acetylacetone in its enol form on bare Nb(110), associative (non-dissociative) adsorption at 0.81 nm⁻²
functional: r2SCAN+rVV10
remark: at best metastable, as a reacted form is lower in r2SCAN+rVV10
shortest bond from adsorbate C to surface Nb: 2.26 Å
shortest bond from adsorbate O to surface Nb: 2.18 Å
largest change in C-O bond length on adsorption: 0.195 Å
largest change in C-C bond length on adsorption: 0.084 Å
largest change in O-H bond length on adsorption: -0.065 Å